Simulation summary

formula & symmetry & theory & enthalpy of formation [eV atom⁻¹] \\
\hline
PbSn₃SSe₂Te & Pmmm, no. 47 & DFT-LDA & -0.39 \\